Benchmark for D019 Ti3Sn (P63/mmc)

### Lattice constant a
| source | value | notes |
|---|---|---|
| PBE | 5.912 Å | calculated |
| PBEsol | 5.838 Å | calculated |
| r²SCAN | 5.89 Å | calculated |
| measured | 5.93 Å | DO19 |

### Melting point
| source | value | notes |
|---|---|---|
| PBEsol | 1788 K | calculated |
| r²SCAN | 1857 K | calculated |
| measured | 1670 °C, or 1943 K | - |
| measured | 1663 °C, or 1936 K | congruent, optical pyrometry incipient melting |
| measured | 1666 °C, or 1939 K | - |

### Density
| source | value | notes |
|---|---|---|
| PBE | 6.042 g/cm³ | calculated |
| r²SCAN | 6.1 g/cm³ | calculated |
| PBEsol | 6.279 g/cm³ | calculated |
| measured | 6 g/cm³ | - |

### Lattice constant c
| source | value | notes |
|---|---|---|
| PBEsol | 4.7 Å | calculated |
| PBE | 4.757 Å | calculated |
| r²SCAN | 4.75 Å | calculated |
| measured | 4.77 Å | DO19 |
| measured | 4.76 Å | D0_19 |